Calculated properties

Compound & System & Functional & Remark & Log10 of an upper bound on the high-pressure rate constant in s⁻¹ (200 °C) & Log10 of an upper bound on the high-pressure rate constant in s⁻¹ (300 °C) & Log10 of an upper bound on the high-pressure rate constant in s⁻¹ (400 °C) \\
\hline
gas-phase reaction SiCl3(iPr-amd) → SiCl3 + iPr-amd & iPr-amd: N,N'-diisopropylacetamidinato & a collision-limit estimate on r²SCAN-D4//PBE0-D3(BJ) & not checked against measurements & -20.5 & -13.3 & -8.2 \\
gas-phase reaction [Cu(OiPr)]2 → 2 Cu(OiPr) & - & a collision-limit estimate on ωB97M-V//PBE0-D3(BJ) & not checked against measurements; unsure, as CCSD(T) disagrees & -4.7 & -0.5 & 2.4 \\
gas-phase reaction TaCl(OiPr)4 → Ta(OiPr)4 + Cl & - & a collision-limit estimate on ωB97M-V//PBE0-D3(BJ) & not checked against measurements & -33.4 & -24.7 & -18.5 \\
the gas-phase reaction MoCl5(OSiMe3) → MoCl5 + OSiMe3 & - & a collision-limit estimate on PBE0-D3(BJ) & not checked against measurements & -6.9 & -2.3 & 1.0 \\
gas-phase reaction S(NEtMe)2 → S(NEtMe) + NEtMe & - & a collision-limit estimate on ωB97M(2)//PBE0-D3(BJ) & not checked against measurements & -1.9 & 2.0 & 4.7 \\
the gas-phase reaction GaCl3(OH2) → GaCl3 + H2O & - & a collision-limit estimate on ωB97M-V//PBE0-D3(BJ) & not checked against measurements & 7.8 & 9.3 & 10.3 \\
gas-phase reaction InI → In + I & - & a collision-limit estimate on CCSD(T)//PBE0-D3(BJ) & not checked against measurements; spin-orbit coupling is treated only roughly & -19.5 & -13.7 & -9.5 \\
gas-phase reaction Pd(MeCp)2 → Pd(MeCp) + MeCp & - & a collision-limit estimate on r²SCAN-D4//PBE0-D3(BJ) & not checked against measurements; a ground state's spin is unsure & -8.0 & -3.1 & 0.4 \\
gas-phase reaction YBr2 → YBr + Br & - & a collision-limit estimate on ωB97M(2)//PBE0-D3(BJ) & not checked against measurements & -31.2 & -23.1 & -17.5 \\
the gas-phase reaction YCp2Me → YCp2 + Me & - & a collision-limit estimate on ωB97M-V//PBE0-D3(BJ) & not checked against measurements & -15.2 & -9.5 & -5.5 \\
gas-phase reaction BF3(py) → BF3 + pyridine & py: pyridine & a collision-limit estimate on r²SCAN-D4//PBE0-D3(BJ) & not checked against measurements & 6.2 & 8.2 & 9.5 \\
gas-phase reaction NbBr4 → NbBr3 + Br & - & a collision-limit estimate on PBE0-D3(BJ) & not checked against measurements & -20.1 & -13.5 & -8.9 \\